| formula | space group | method | magnetic moment [μB per atom] |
|---|---|---|---|
| monoclinic (SF6)(F2) | C2/m, No. 12 | r2SCAN+rVV10 | 0.00 |
| wurtzite-derived BeSiN2 | - | BEEF-vdW | 0.00 |